Simulation summary

r2SCAN meta-GGA predicts that LaSr4 [R-3m] has a DOS near EF (about ±0.2 eV) of 1.225 states/eV per atom. rVV10 gives monoclinic AlInSe2Te [Cm] ((001) biaxial strain, ε∥ = +1.6%, ε⊥ = 0) a DOS near EF (about ±0.2 eV) of 0.093 states/eV per atom, a strain-induced change in total energy of 4.406 meV atom⁻¹ and a mean in-plane stress σ∥ (positive = tensile) of 1.596 GPa. DFT (PBEsol) predicts that cubic GaNi2Ta [Fm-3m] has a DOS near EF (about ±0.2 eV) of 0.544 states/eV per atom, a mean carrier speed at the Fermi energy of 3.688 10⁵ m/s, a GH of 45.57 GPa, a VRH-averaged elastic modulus E of 127.7 GPa, an elastic stiffness coefficient c11 of 234.3 GPa and an elastic stiffness coefficient c12 of 205.3 GPa. HSE06 hybrid DFT predicts that InGaPSb [P3m1] (-2% biaxial strain in the (0001) plane) has a DOS near EF (about ±0.2 eV) of 0.074 states/eV per atom.